{"formula": "the gas-phase dissociative electron attachment e⁻ + TiCl3(hmds) → TiCl3⁻ + hmds", "case": "hmds: bis(trimethylsilyl)amido", "xc": "PBE0-D3(BJ)//ωB97X-D3(BJ)", "remark": "not checked against measurements", "thermochemical threshold energy at 0 K [eV]": 1.64}
{"formula": "an adatom of Ga on free-standing monolayer 2H-WS2", "xc": "r2SCAN+rVV10 + SOC", "remark": "depends on the cell's size; such values missed their lab check", "transition level above valence band (0/-1) [eV]": 2.12, "transition level below conduction band (0/-1) [eV]": -0.41, "transition level relative to the vacuum level (0/-1) [eV]": -3.60}
{"formula": "amorphous Ga-Zn oxide (Ga:Zn = 5:1)", "case": "H on metal at an O vacancy holding two H (charge 0)", "xc": "HSE06 on r2SCAN geometries", "remark": "such values missed their lab check, which had only other elements; a learned potential made the glass; some sites include a lasting rearrangement of the glass", "size of the quadrupole coupling C_Q of ²H (mean over 16 sites) [MHz]": 0.077, "size of the quadrupole coupling C_Q of ²H (lowest of 16 sites) [MHz]": 0.038, "size of the quadrupole coupling C_Q of ²H (highest of 16 sites) [MHz]": 0.105, "scatter (1σ) of the size of the quadrupole coupling C_Q of ²H (over 16 sites) [MHz]": 0.019, "size of the quadrupole coupling C_Q of ²H (mean over the 3 sites where it's bonded to 1 Ga) [MHz]": 0.076, "size of the quadrupole coupling C_Q of ²H (mean over the 9 sites where it's bonded to 2 Ga) [MHz]": 0.076}
{"formula": "CuAl2", "sg": "I4/mcm", "case": "K_Cu defect", "xc": "r2SCAN", "remark": "not checked against measurements", "solution energy (against bulk K and bulk Cu) [eV]": 5.65}
{"formula": "GaN(0001) with a mixed termination of 75% Ga–NH2 and 25% Ga–NH3, after Br replaces 2.9 × 10¹⁴ NH2 per cm²", "case": "reaction NH2(surface) + HBr(g) → Br(surface) + NH3(g), 1.05 nm² cell", "xc": "rev-vdW-DF2//r2SCAN+rVV10", "remark": "not checked against measurements; a rebuilt layer, which a real surface needn't reach; the polar slab has an unscreened field", "mean reaction energy (from zero up to this coverage) [eV]": -1.08, "mean reaction energy (from 1.0 per nm² up to this coverage) [eV]": -1.00}
{"formula": "pristine (0001) facet of Co", "case": "ordered monolayer of the phosphonic acid C11H26NO3P (R-PO(OH)2 → RPO3H* + ½ H2, R = 11-aminoundecyl), 3.81 molecules per nm², 1 per cell", "xc": "rev-vdW-DF2", "number of gauche bonds in the tails [per cell]": 0, "mean number of bonds to the surface [per molecule]": 3, "mean bond length from the molecule's O to the surface's Co [Å]": 2.12}
{"formula": "the aqueous cleavage of the Al-N bond of Al(OH)2(H2O)-NHAl(OH)2(H2O) (a cluster model of AlN) by NH3", "case": "3 further explicit waters, etchant at 1 mol/L, a path on which the metal first binds the new group", "xc": "ωB97M-V/SMD//B3LYP-D4", "remark": "this method missed its lab check; includes the metal's uptake of water; the metal may hold too few waters; forms with a further bridge, which can be much lower, were left out", "Gibbs energy of the intermediate relative to the separated reactants (with the bond whole and a new group other than water on the metal, 25 °C) [kJ/mol]": -15.6, "Gibbs energy of the second transition state relative to the separated reactants (Al-N breaks, 25 °C) [kJ/mol]": 38.9, "Gibbs energy of the product complex relative to the separated reactants (25 °C) [kJ/mol]": -55.5}
{"formula": "Hf0.5Zr0.5O2 (polar orthorhombic Pca2₁) doped with Sr on 6.25% of the cation sublattice and charge-balanced by vacancies on 3.12% of O sites", "case": "(001) film at +2% biaxial strain, one quasi-random Hf15Zr15Sr2O62 cell, uniform polarization reversal with oxygen crossing the cation planes, through Pbcm", "xc": "r2SCAN+rVV10", "mean travel of the anions relative to the cations [Å]": 0.712, "effective charge of an anion over its travel [e]": -2.06}
{"formula": "the reaction NiCl2* + Si* → NiCl* + SiCl* on Ni-terminated δ-Ni2Si(100) (axes b < a < c) precovered with 13.4 Si per nm²", "case": "1.05 nm² cell", "xc": "optB88-vdW//rev-vdW-DF2", "remark": "the same calculation in rev-vdW-DF2 missed its lab check on clean surfaces' barriers; the surface itself rearranges; it may split as it lands; the barrier may be too low, as DFT didn't follow the whole path", "activation barrier from the separately adsorbed reactants [eV]": 0.21}
{"formula": "Pmc21 MgZnO2 doped with 1.3×10^21 cm^-3 In on Mg sites (6.25% substitution)", "case": "ordered alloy, periodic array of neutral dopants, at the undoped r2SCAN lattice, no spin-orbit coupling", "xc": "LAK on r2SCAN geometries", "remark": "not checked against measurements", "calculated band gap of the undoped host [eV]": 2.852}
{"formula": "gas-phase protonolysis of (MeCp)Rh(chd) by CH3OH, giving Rh(CH3O)(chd) and MeCpH", "case": "MeCpH: 1-methylcyclopentadiene, chd: 1,3-cyclohexadiene", "xc": "r2SCAN-D4//ωB97X-D3(BJ)", "remark": "the same calculation in ωB97M-V missed its lab check on transition metals' reaction enthalpies", "reaction enthalpy at 298 K [kJ/mol]": 157.8}
{"formula": "otherwise H-covered Si(110)", "case": "band of the bend of SiH bonded to Ge and two Si (2 modes per cell) at the reacting site after the step AsH3(g) → AsH2* + H* (at two bonded surface atoms (bare Ge and bare Ge)), 1.3 nm² cell", "xc": "PBEsol", "remark": "not checked against measurements; the product may have lower forms; rough, from few k-points", "infrared intensity (per cell, summed over both in-plane directions) [km/mol]": 440}
{"formula": "GaP", "case": "As_Ga defect, in its lowest form at each charge", "xc": "DD-r2SCAN", "remark": "not checked against measurements", "relaxation volume (charge +1, Fermi level at the valence band top) [Å³]": 6.4, "relaxation volume (charge +1, Fermi level at the conduction band bottom) [Å³]": 3.5, "slope of the formation energy with tensile biaxial strain in the (001) plane (charge +1, Fermi level at the valence band top) [meV/%]": -41, "slope of the formation energy with tensile strain under uniaxial stress along [110] (charge +1, Fermi level at the valence band top) [meV/%]": -20}
{"formula": "amorphous SiO_x (x = 1.75) in a supercell of composition Si40O70", "case": "reaction Si-Si + HBr → Si-Br + H-Si of one molecule with one Si-Si bond, at one 2.38 Å bond picked as typical, with the attacked Si bonded to 3 O and 1 Si, and the leaving Si to 3 O and 1 Si at angles of 107°, 108° and 118° to the bond, in the product", "xc": "r2SCAN+rVV10", "remark": "the glass is a bond-switching model", "distance from the attacked Si to the leaving Si [Å]": 3.38, "distance from the attacked Si to the molecule's Br [Å]": 2.22, "distance from the molecule's Br to the transferred H [Å]": 2.80, "distance from the leaving Si to the transferred H [Å]": 1.45}
{"formula": "reaction Ti(N(CH3)2)2Cl2(g) + 2 SiH3N(CH3)2(g) → TiSi2(s) + 4 CH3NCH2(g) + 4 H2(g) + 2 HCl(g)", "xc": "RPBE//rev-vdW-DF2", "remark": "this method missed its lab check, putting depositions too far uphill", "electronic reaction energy [eV]": 6.41, "reaction free energy with each gas at 1 bar (200 °C) [eV]": 1.35, "reaction free energy with each gas at 1 bar (300 °C) [eV]": 0.47, "reaction free energy with each gas at 1 bar (400 °C) [eV]": -0.42}
{"formula": "cubic Y2O3", "sg": "Ia-3", "case": "Sc_Y defect, in its lowest form at each charge", "xc": "DD-r2SCAN", "remark": "not checked against measurements", "transition level above valence band (+1/0) [eV]": 0.97, "pressure coefficient of the transition level's height above the valence band (+1/0) [meV/GPa]": -13, "pressure coefficient of the transition level's depth below the conduction band (+1/0) [meV/GPa]": 42}
{"formula": "hydrogenated amorphous silicon carbon nitride (SiCN:H) with 21 at.% H (model composition Si46N32C26H28)", "case": "reaction Si-N + H2 → Si-H + H-N of one molecule with one Si-N bond, at one 1.84 Å bond picked for a low product, with the attacked Si bonded to 1 N and 3 C, and the leaving N to 3 Si at angles of 84° and 132° to the bond", "xc": "r2SCAN+rVV10", "remark": "this method missed its lab check on reaction energies; the glass is a bond-switching model; this glass's gap and easiest reactions may be those of defects", "free energy of reaction (each gas at 1 bar, 25 °C) [eV]": -0.30, "free energy of reaction (each gas at 1 bar, 400 °C) [eV]": 0.19, "free energy of reaction (each gas at 1 bar, 900 °C) [eV]": 0.86}
{"formula": "individual H atom on an uncovered TiC(100) substrate", "xc": "RPBE", "remark": "the same calculation in r2SCAN+rVV10 missed its lab check on barriers", "hopping diffusion barrier in the easiest direction [eV]": 0.993}
{"formula": "the reaction Ru(cymene)(tmm)* → Ru(cyclo[C(C(CH3)2)CHCHC(CH3)CHCH])(tmm)* + H* on Ru(0001) precovered with 3.8 NH per nm²", "case": "1.59 nm² cell, cymene: p-cymene, tmm: trimethylenemethane", "xc": "harmonic transition-state theory on RPBE//rev-vdW-DF2", "remark": "may be too fast, as any rise to the separated fragments isn't counted; the reactant is unbound in this method, so this means little", "log10 of the forward rate constant in s⁻¹ (200 °C)": 8.8, "log10 of the forward rate constant in s⁻¹ (300 °C)": 9.5, "log10 of the forward rate constant in s⁻¹ (400 °C)": 10.1}
{"formula": "diffusive transport of gallium along the Σ3[1-10](111) symmetric tilt GB in copper (fcc)", "xc": "r2SCAN", "remark": "this method missed its lab check", "segregation energy from its most stable site in bulk Cu (negative if bound) [eV]": 0.00}
{"formula": "5-layer MoS2 in the AbA/BcB/CbC/BaB/AcA stacking order", "case": "sites lettered from the bottom, anions in capitals", "xc": "optB86b-vdW", "remark": "not checked against measurements; this method probably binds layers somewhat too strongly", "interlayer binding energy (per interface) [meV/Å²]": 25.26}
{"formula": "Ga₇AlAs₈", "sg": "F-43m, no. 216", "case": "bromine dopant on an arsenic site, ordered alloy, 16e, Ga×4 at 2.46 Å on average", "xc": "r2SCAN with HSE06 band edges", "remark": "a further charge may be stable", "highest stable charge [e]": 2, "lowest stable charge [e]": 0.00}
{"formula": "4H-SiC", "case": "Mo_C defect, 4H polytype, hexagonal (h) C site, neutral, Mo relaxed off the site, like an interstitial beside a vacancy", "xc": "PBEsol (partly with r2SCAN force constants) + T-matrix", "remark": "not checked against measurements; from a small supercell, whose images affect the defect strongly", "lowest resonant phonon-scattering frequency (sharp or broad, from the scattering phase shifts) [THz]": 4.9}
{"formula": "β-Si3N4 (10-10) surface without adsorbates", "case": "surface N atom (bonded to N and 2 Si; 0.1 Å below the adsorbate-free surface's top heavy atom; one of 2 alike) beside intact adsorbed O3, coverage 0.76 per nm²", "xc": "r2SCAN on r2SCAN+rVV10 geometries", "remark": "a bond of the surface opens", "Bader charge of N (ground state) [e]": -1.50, "range of the initial-state N 1s shifts over the like atoms (highest less lowest) [eV]": 0.09}
{"formula": "diffusion of the F interstitial or interstitialcy along the (10-12) twin boundary in WC-type TaN", "xc": "r2SCAN", "remark": "not checked against measurements", "segregation energy from the same defect in bulk TaN (negative if bound) [eV]": -3.39}
{"formula": "HNMe2 adsorbed on AlN(0001), with OH on three in four of the top Al atoms and H2O on the rest", "case": "coverage 1.00 per nm², intact", "xc": "RPBE-D3//r2SCAN+rVV10", "remark": "not checked against measurements; the slab has an unscreened polarization field; the surface is metastable, as it has a lower form; at best metastable, as a reacted form is lower in r2SCAN+rVV10", "adsorption energy (negative if bound) [eV]": -0.60}
{"formula": "V_O–2F complex near the interface of m-HfO2(001) on a-SiO2", "case": "0.5 Å into the monoclinic HfO2 from interface 2", "xc": "HISS", "remark": "one site in one model; includes a wider rearrangement of the stack; not checked against measurements", "binding energy (positive if bound) relative to 2 free F atoms (charge 0 before and after) [eV]": 12.85, "binding energy (positive if bound) relative to 2 free F atoms (Fermi level at the VBM of monoclinic HfO2) [eV]": 5.08, "binding energy (positive if bound) relative to 2 free F atoms (Fermi level at mid-gap of monoclinic HfO2) [eV]": 11.60, "binding energy (positive if bound) relative to 2 free F atoms (Fermi level at the CBM of monoclinic HfO2) [eV]": 12.19}
{"formula": "elementary step cyclo[CH(SiI)CHCHCHCH]* → cyclo[CH(Si)CHCHCHCH]* + I* on the Si/Ti-terminated Ti5Si3(0001) surface", "xc": "harmonic transition-state theory on optB88-vdW//rev-vdW-DF2", "remark": "the same calculation in rev-vdW-DF2 missed its lab check on barriers; the program warned about an electronic state; no saddle, as the path falls straight to the products", "log10 of the backward rate constant in s⁻¹ (300 °C, per site at unit coverages)": 2.6}
{"formula": "rhombohedral perovskite LaAlO3", "case": "W_La defect", "xc": "r2SCAN", "distance from the W atom to its nearest neighbour, O (charge +3) [Å]": 1.74, "displacement of the W atom from the lattice site (charge +3) [Å]": 0.64, "distance from the W atom to its nearest neighbour, O (charge +1) [Å]": 1.99, "displacement of the W atom from the lattice site (charge +1) [Å]": 0.87, "distance from the W atom to its nearest neighbour, O (charge 0) [Å]": 2.04, "displacement of the W atom from the lattice site (charge 0) [Å]": 0.92}
{"formula": "the gas-phase abstraction Ir(cod)Cp + H → Ir(cyclo[CH2CH2CHCHCH2CHCHCH])Cp + H2", "case": "cod: 1,5-cyclooctadiene", "xc": "PW6B95-D3(BJ)//ωB97X-D3(BJ)", "remark": "the same calculation in ωB97M-V missed its lab check on activation energies", "activation enthalpy at 298 K (from separated reactants, doublet path) [kJ/mol]": 4.6}
{"formula": "2H-MoSe2 (P63/mmc) with Sb on 6.25% of the Se sites (2.0×10²¹ cm⁻³)", "case": "bulk layered crystal, periodic array of neutral dopants, at the undoped r2SCAN+rVV10 lattice, no spin-orbit coupling", "xc": "TASK on r2SCAN+rVV10 geometries", "remark": "not checked against measurements", "energy of the conduction valley at 0.25 of the way from K to H relative to the band edge (undoped host) [eV]": 0.032, "change on doping in the energy of the conduction valley at 0.25 of the way from K to H relative to the band edge [eV]": 0.083, "depth of the valence valley at K below the valence band edge (undoped host) [eV]": 0.330}
{"formula": "amorphous In2O3", "case": "In atom (bonded to 5 O; to 6 O without the defect; 2.64 Å from the defect) at an O vacancy (charge +2; the missing O was bonded to 3 In; nearest metals In at 2.2 Å, In at 2.4 Å, In at 2.6 Å, In at 3.0 Å and In at 3.4 Å)", "xc": "LAK on r2SCAN geometries", "remark": "such values missed their lab check, which had only other elements; a learned potential made the glass; the sign means little, as η is near 1", "quadrupole coupling C_Q of ¹¹⁵In [MHz]": -141}